Calculated properties

Task: estimate the optB88-vdW//rev-vdW-DF2 result for O-precovered Ru(0001) (7.9 × 10¹⁴ O cm⁻²): H$_{2}$* → 2 H* (cell cross-section 1.02 nm^2) (remark: not checked against measurements).
Answer: reaction energy at infinite separation of the adsorbed species 0.00 eV

Q: What does rev-vdW-DF2 give for the reaction Al(Cp)* → Al* + (Cp)* on Al/Co-terminated CoAl(110) (remark: this method puts whole depositions too far uphill)?
A: The reaction energy at infinite separation of the adsorbed species is 0.36 eV.

Q: What does HSE06-D3(BJ)//r²SCAN+rVV10 give for the etch step (*Cl)2(*O)(*OH)TiCl2 → the surface without it + TiCl4(g) (TiCl4 leaving; once the site has reacted with 4 HCl) on bare anatase TiO2(101) (1.16 nm² cell) (remark: not checked against measurements)?
A: The overall reaction energy to the desorbed products is 2.11 eV, the reaction energy with the products still adsorbed is 1.25 eV and the E$_{des}$ of the gaseous product is 0.85 eV.

Q: What does optB88-vdW//rev-vdW-DF2 give for cleavage of iodine from surface-bound AlI$_{2}$, with AlI and I both staying adsorbed, on Al$_{3}$Ta(110) terminated by aluminum (remark: this method puts whole depositions too far uphill; the surface itself rearranges)?
A: The reaction energy at infinite separation of the adsorbed species is 0.34 eV.

Task: estimate the HSE06-D3(BJ)//r²SCAN+rVV10 result for the reaction O-H* + LaCp3 → O-La(C5H5)2* + CpH (LaCp3 = tris(cyclopentadienyl)lanthanum) on amorphous SiO$_{2}$ with 4.1 OH/nm² (simulation cell cross-section 1.45 nm²) (remark: not checked against measurements; one patch of a glass that a learned potential made; the slab has a lower form).
Answer: reaction energy to the adsorbed products, relative to the separated reactants -1.65 eV, reaction energy to the fully separated products, referenced to the separated reactants -1.02 eV and by-product desorption energy 0.63 eV

Q: What does rev-vdW-DF2//r²SCAN+rVV10 give for the reaction RuCp2 → Ru(C5H5)* + C5H5* (with further changes of bonds, opening one of the surface's Si-Si bonds; RuCp2 = bis(cyclopentadienyl)ruthenium) on Si(100)-2×1:H, with a single H on every dimer atom (simulation cell cross-section 1.18 nm²) (remark: not checked against measurements; other bonds change too)?
A: The reaction energy to the adsorbed products, relative to the separated reactants is 1.41 eV.

Q: What does r²SCAN+rVV10//rev-vdW-DF2 give for the decomposition of surface-bound CH$_{3}$C(C)CH$_{3}$ to surface-bound CH$_{3}$C(C)CH$_{2}$ and hydrogen adatom on Ir(111) (remark: not checked against measurements)?
A: The reaction energy at infinite separation of the adsorbed species is -0.07 eV.

Q: What does optB88-vdW//rev-vdW-DF2 give for the reaction Rh(acac)* → Rh(CH3C(O)CHC(CH2)O)* + H* on Si-terminated MnP-type RhSi(011) (axes b < a < c) (acac: acetylacetonate) (remark: this method puts whole depositions too far uphill)?
A: The reaction energy at infinite separation of the adsorbed species is 0.50 eV.

Q: What does RPBE//rev-vdW-DF2 give for NO_ads → N_ads + O_ads on IrAl(110), Al/Ir-terminated (remark: not checked against measurements)?
A: The reaction energy at infinite separation of the adsorbed species is -1.02 eV.

Task: estimate the r²SCAN+rVV10 result for the etch step HCl(g) → Cl (on 3 W) + H (on 3 W) (HCl breaking its H-Cl bond) on (110)-oriented tungsten with a clean surface (1.13 nm^2 surface supercell) (remark: not checked against measurements).
Answer: reaction energy from the separated reactants to the product -3.03 eV

Task: estimate the r²SCAN+rVV10//rev-vdW-DF2 result for the reaction Si2H6* → 2 SiH3* on Si/Ti-terminated C54-TiSi2(131) (axes a < b < c) (remark: not checked against measurements).
Answer: reaction energy at infinite separation of the adsorbed species -1.52 eV

Task: estimate the ωB97M-V//r²SCAN+rVV10 result for the etch step HCl(g) → Cl (on 1 Hf) + H (on 1 O) (HCl splitting its H-Cl bond, starting over Hf and O) on m-HfO$_{2}$($\bar{1}$11), clean surface (1.31 nm^2 surface supercell) (remark: not checked against measurements).
Answer: reaction energy from the separated reactants to the product -2.22 eV

Task: estimate the RPBE//rev-vdW-DF2 result for loss of a C atom from COH* to give OH* + C* on an Al-terminated θ-CuAl$_{2}$(001) slab (remark: not checked against measurements).
Answer: reaction energy at infinite separation of the adsorbed species -1.45 eV

Task: estimate the PBE0-D3(BJ) on r²SCAN+rVV10 geometries result for the reaction Si-O + HCl → Si-Cl + H-O of one molecule with one Si-O bond in OSG (SiCOH) with a Si-CH$_{2}$-Si to Si-O-Si ratio of 1:3 (Si$_{32}$C$_{16}$O$_{48}$H$_{32}$ cell) (a single typical 1.62 Å bond between the attacked Si (bound to 4 O) and the leaving O (bound to 2 Si, bond angle 144°)) (remark: the same calculation in r2SCAN+rVV10 missed its lab check on reaction energies; the glass is a bond-switching model; the attacked bond doesn't fully break).
Answer: E(product) − E(empty glass) − E(free molecule) 0.80 eV

Q: What does r²SCAN+rVV10 give for the reaction N (adatom) + As (top layer) → N (top layer) + As (adatom) (an adatom's exchange into the top layer) on clean GaAs(110) surface (periodic surface cell, 1.35 nm²) (remark: not checked against measurements)?
A: The energy change of the reaction is -0.70 eV.

Task: estimate the HSE06-D3(BJ)//r²SCAN+rVV10 result for the reaction SiMe2(NMe2)2 → SiC6H18N2(H)* (in which the surface's O-H bond parts, with what it took from the surface in brackets; SiMe2(NMe2)2 = bis(dimethylamino)dimethylsilane) on amorphous MoO3 with 4.1 OH per nm² (a model of molybdenum's native oxide) (1.46 nm² cell) (remark: not checked against measurements; one patch of a glass that a learned potential made).
Answer: reaction energy to the adsorbed products, relative to the separated reactants -1.71 eV

Task: estimate the rev-vdW-DF2//r²SCAN+rVV10 result for the reaction [C8H17S]* + MoCl5 → Cl* + [C8H17S]MoCl4* at a full inhibitor layer of 1-octanethiol (bound by OctSH → C8H17S* + ½ H2; 5.9 per nm²), less one molecule per cell, on bare Mo(110) (1.54 nm² cell) (remark: not checked against measurements; the reference layer relaxed to a lower form).
Answer: reaction energy to the adsorbed products, relative to the separated reactants -3.69 eV and reaction energy to the fully separated products, referenced to the separated reactants 0.99 eV

Q: What does RPBE//rev-vdW-DF2 give for the reaction Hdmap* → dmap* + H* on Ni-terminated δ-Ni2Si(100) (axes b < a < c) (Hdmap: 1-dimethylamino-2-propanol, dmap: 1-dimethylamino-2-propoxide) (remark: not checked against measurements)?
A: The reaction energy at infinite separation of the adsorbed species is -0.17 eV.

Task: estimate the PBE0-D3(BJ) on r²SCAN+rVV10 geometries result for the reaction Si-N + NH3 → Si-NH2 + H-N of one molecule with one Si-N bond in Hf$_{2}$Si$_{2}$O$_{5}$N$_{2}$ glass (a single 1.69 Å bond taken as typical, Si under attack has 2 Si–O and 2 Si–N bonds, leaving N bridges 3 Si with angles of 120° and 151° to the attacked bond) (remark: the same calculation in r2SCAN+rVV10 missed its lab check on reaction energies; a learned potential made the glass; other bonds change too; the search is unsure in glasses with a metal; the attacked bond doesn't fully break).
Answer: E(product) − E(empty glass) − E(free molecule) 1.41 eV

Q: What does RPBE//rev-vdW-DF2 give for Ni(CO)$_{2}$* dissociation into Ni(CO)* and CO* on the Al/Ni-terminated NiAl(110) surface (remark: this method puts whole depositions too far uphill)?
A: The reaction energy at infinite separation of the adsorbed species is 0.28 eV.

Task: estimate the r²SCAN+rVV10//rev-vdW-DF2 result for the decomposition of surface-bound NHNH to surface-bound NHN and hydrogen adatom on Rh(111) (remark: not checked against measurements; the slab's lower magnetic state isn't used).
Answer: reaction energy at infinite separation of the adsorbed species -0.21 eV

Q: What does RPBE//rev-vdW-DF2 give for cleavage of iodine from surface-bound SiI$_{2}$CH$_{3}$, with SiICH$_{3}$ and I both staying adsorbed, on Mo$_{3}$Si(110) terminated by silicon (remark: not checked against measurements)?
A: The reaction energy at infinite separation of the adsorbed species is -0.05 eV.

Task: estimate the r²SCAN+rVV10 result for the etch step *Al + *H → AlH(g) (the Al is an adatom, and takes H from the terrace) on Al(111) with 0.9 H/nm² on the terrace (1.10 nm^2 surface supercell) (remark: not checked against measurements).
Answer: overall reaction energy to the desorbed products 1.92 eV, reaction energy with the products still adsorbed -0.33 eV and E$_{des}$ of the gaseous product 2.25 eV

Task: estimate the rev-vdW-DF2//r²SCAN+rVV10 result for the reaction Ru(tmm)(CO)3 → Ru(tmm)(CO)2* + CO* (Ru(tmm)(CO)3 = tricarbonyl(trimethylenemethane)ruthenium) at a full inhibitor layer of aniline (bound by aniline → aniline*; 1.8 per nm²) on clean (111) facet of Pt (simulation cell cross-section 1.67 nm²) (remark: not checked against measurements; the inhibitors move aside, over an unknown barrier).
Answer: reaction energy to the adsorbed products, relative to the separated reactants -1.94 eV